Calculated properties

At the rev-vdW-DF2 level, the surface reaction Ru(acac)2(CO)2* -> Ru(acac)(CO)2* + acac* on the (10-15) surface of Ru precovered with 10.6 B per nm² (1.69 nm² cell, acac: acetylacetonate) (remark: this method missed its lab check on clean surfaces' barriers; the barrier may be too high, as the path starts above the reactants' lowest state; the surface itself rearranges; the search may have missed a lower arrangement of the layer; the clean surface was searched harder than the layer; DFT didn't follow the whole path; it binds differently on the clean surface; the clean surface's value is doubtful) shows an energy of the transition state less that on the clean surface, both relative to the gas of 1.08 eV. At the r2SCAN+rVV10//rev-vdW-DF2 level, the reaction Rh(C2H4)2(Cp)* → Rh(C2H4)2* + (Cp)* on Rh(111) precovered with 10.2 O per nm² (1.57 nm² cell) (remark: the same calculation in rev-vdW-DF2 missed its lab check on clean surfaces' barriers; the barrier may be too high, as the path starts above the reactants' lowest state; the clean surface's value is doubtful; DFT didn't follow the whole path; the slab's lower magnetic state isn't used; it binds differently on the clean surface) shows an energy of the transition state less that on the clean surface, both relative to the gas of 1.13 eV. At the r2SCAN+rVV10//rev-vdW-DF2 level, the formation of 2 OH_ads from H2O2_ads on the Ir(111) surface initially covered with 1.9 × 10¹⁴ Cp per cm² (cell cross-section 1.61 nm^2) (remark: the same calculation in rev-vdW-DF2 missed its lab check on clean surfaces' barriers; the layer has a lower arrangement that the search missed; the clean surface's cell may differ in width) shows an energy of the transition state less that on the clean surface, both relative to the gas of -0.02 eV.